Computed values

Formula	Space group	Case	Theory	Remark	Result
hydroxylated monoclinic ZrO₂(1̄11) with 4.5 bridging OH nm⁻²	-	reaction O-H* + HfCl4 → O-HfCl3* + HCl at a full inhibitor layer of aniline (bound by aniline + OH* → C6H6N* + H2O; 2.3 per nm²), 1.33 nm² surface unit cell	rev-vdW-DF2//r²SCAN+rVV10	not checked against measurements; an unconfirmed saddle	apparent activation energy relative to the separated reactants -1.38 eV; change in transition-state energy due to the inhibitor (inhibited − uninhibited, most favorable site on each) 0.57 eV
the reaction Ti(N(CH3)2)(Cp)* → Ti(Cp)* + N(CH3)2* on Si-terminated TiSi(210) (axes b < c < a)	-	-	harmonic transition-state theory on optB88-vdW//rev-vdW-DF2	the same calculation in rev-vdW-DF2 missed its lab check on barriers	log10 of the forward rate coefficient in s⁻¹ at 200 °C 3.0; log10 of the forward rate coefficient in s⁻¹ at 300 °C 4.9; log10 of the forward rate coefficient in s⁻¹ at 400 °C 6.3; lg(k_rev/s⁻¹) at 300 °C, site-normalised, unit coverages 11.7
quartz (silicon dioxide)	No. 154	fluorine substitutional on oxygen, charge -1, atom: O with 2 Si at 1.59 to 1.74 Å, 2.4 Å from the defect	PBEsol ΔSCF on r²SCAN geometries	such values missed their lab check	O 1s core-level shift relative to the perfect crystal -2.15 eV
reactant complex (RC) for the addition reaction WOCl₄ + N₂H₄ → W(NH₂NH)(OH)Cl₄ in the gas phase	-	total electron spin 0	ωB97M-V//ωB97X-D3(BJ)	not checked against measurements	enthalpy change from the free reactants at 298 K -83.1 kJ mol⁻¹
gold	No. 225	isolated [100] nanowire with a diameter of 0.47 nm, made, 4 atoms per unit cell	r²SCAN	-	N(EF) 0.630 states/(eV atom)
GeSi₃	No. 115	hafnium substitutional on silicon, ordered alloy, Wyckoff position 2g with 2 Si and 2 Ge neighbors at an average distance of 2.38 Å, chemical potentials of the pure elements	rev-vdW-DF2 with HSE06 band edges	not checked against measurements	formation energy for EF in the middle of the band gap 2.34 eV; thermodynamically stable charge state at EF = E_VBM + Eg/2 0.00 e
gaseous pivalic acid (tBuCOOH)	-	C atom (bonded to 3 H and C; one of 3 alike), isolated molecule	r²SCAN ΔSCF on r²SCAN+rVV10 geometries	-	C 1s core ionization energy (vacuum-level reference, calibrated using one measured peak) 290.68 eV; ΔBE(C 1s) vs. gas-phase CH₄ (reference C bonded to 4 H) -0.16 eV; C 1s BE shift, initial-state part (reference: C bonded to 4 H in gas-phase CH₄) 0.56 eV; final-state contribution to the C 1s core-level shift relative to C bonded to 4 H in gas-phase CH₄ -0.72 eV
gas-phase reaction SiF3CH3 → CH3 + SiF3	-	-	ωB97M-V//PBE0-D3(BJ)	-	molar enthalpy of reaction at 298 K 435.6 kJ mol⁻¹
amorphous Al₂O₃ with 7.2 OH/nm²	-	reaction O-H* + MoOCl4 → O-MoOCl3* + HCl at a full inhibitor layer of acetic acid (bound by AcOH + OH* → C2H3O2* + H2O; 5.4 per nm²), less one molecule per cell,, 1.11 nm² surface unit cell	HSE06-D3(BJ)//r²SCAN+rVV10	not checked against measurements; a surface atom is drawn up, over an unknown barrier; an unconfirmed saddle; one patch of a glass that a learned potential made; the reference layer relaxed to a lower form; the slab has a lower form	apparent activation energy relative to the separated reactants 0.78 eV; reaction barrier from the adsorbed state 1.81 eV; change in transition-state energy due to the inhibitor (inhibited − uninhibited, most favorable site on each) 2.16 eV
surface reaction SiHOH(a) → SiOH(a) + H(a) on the Si termination of hexagonal MoSi₂(101̄1)	-	-	optB88-vdW//rev-vdW-DF2	not checked against measurements	ΔrE for separately adsorbed species -0.26 eV
copper	No. 225	complex of two silicon atoms replacing two copper atoms, cell with 108 lattice sites, actual separation 4.40 Å, nominal site separation 4.37 Å, 2 mutual host neighbours	RPBE on rescaled r²SCAN geometries	the same calculation in r2SCAN missed its lab check on indium's pairs in Cu and Ag; may not be converged with the k-mesh	E_bind (> 0 attractive, < 0 repulsive) 0.013 eV
intermediate in the aqueous cleavage of the Si-C bond of Si(OSiH3)2(OH)-CH3 (a cluster model of a low-k organosilicate) by water	-	3 further explicit waters, in pure water, associative path; at this point: adduct	B3LYP-D4/C-PCM	-	silicon–carbon separation along the bond to the leaving group 1.874 Å